Computed values

When beta-silver bismuth selenide is calculated with r2SCAN meta-GGA, the maximum polar-mode LO frequency ω_LO is 160 cm⁻¹. We ran r2SCAN meta-GGA on CaP₆N₁₂H₄ (#64) and found that its ⟨ħω_LO⟩ is 86 meV. Measurements on Nb3B4 (Immm) find a linear thermal expansion coefficient of 9.9 10⁻⁶/K (300 to 1300 K). We ran r2SCAN meta-GGA on Nb₃B₄ (#71) and found that its α_V/3 at 300 K is 5.3 ppm/K, its mean CLTE, 300 K to 1000 K is 6.8 ppm/K, its direction-averaged linear thermal expansivity at 300 K from a full quasi-harmonic calculation is 5.4 ppm/K, its electronic contribution to the thermal expansion coefficient is 0.1 ppm/K, its mode-averaged Grüneisen parameter ⟨γ⟩ at T = 300 K is 1.58 and its (∂P/∂T)_V at 300 K is 4.4 MPa/K. When Sr₆Se₅S (#12) is calculated with r2SCAN+rVV10, the V/N is 29.9 Å^3/atom.